Computed values

rev-vdW-DF2 predicts that the band of the bend of CH bonded to two C (mixed with the C-C stretch of CH bonded to two C; bend of CH bonded to two C and Ru; the 3rd highest in wavenumber of 6 such; one mode per cell) at the reacting site after the step RuCp2 → Ru(C5H5)* + C5H5* on bare (111)-oriented Al (lateral cell size 1.1 nm²) (remark: not checked against measurements; the product may have lower forms) has a surface-normal component of the infrared intensity per cell of 0.0 km/mol.